Task: estimate the rev-vdW-DF2 result for NaZr2AsTe2 [R-3m].
Answer: density of states within about 0.4 eV of the Fermi level 0.322 states/eV per atom

Task: estimate the r²SCAN result for a substitutional nitrogen impurity at the oxygen site (N_O) (site 3 of 6) in Pt2CuCa7O12 [C2] (1/24 substitution).
Answer: net spin moment of the cell 1 μB and largest spin moment on one atom 0.623 μB

Task: estimate the r²SCAN result for the (001) face of Ni2CoSe4 [C2/m] (15.9 Å thick film).
Answer: work function 5.35 eV

Q: What does r²SCAN give for the (110) face of Co2Zr3Mg [P4/mmm] (8.6 Å thick film)?
A: The density of states within about 0.2 eV of the Fermi level is 0.747 states/eV per atom, the spin polarisation near the Fermi level is 16.31 % and the largest spin moment on one atom is 1.185 μB.

Q: What does r²SCAN give for Ge2Sn4S4TeSe [Cm]?
A: The density is 4.953 g/cm³, the mean distance to the nearest neighbour is 2.634 Å, the lattice constant a is 6.016 Å, the lattice constant b is 17.99 Å, the lattice constant c is 11.84 Å and the β of the conventional cell is 91.67 °.

Task: estimate the r2SCAN+D3(BJ) result for P substituting for S (site 4 of 5) in Hf2TaS5Te [P3m1] (1 in 20).
Answer: substitution energy 2.68 eV

Task: estimate the HSEsol result for the (010) face of IrNb8 [Fmmm] (9.7 Å thick film).
Answer: work function 3.93 eV

Task: estimate the r2SCAN+SOC result for a neutral missing yttrium atom (v_Y) (next to 7 Pd, 6 Y and 1 Zn) in ZnPd2Y3 [P-3m1] (supercell size: 36 atoms, reference: pure elements).
Answer: formation energy 1.12 eV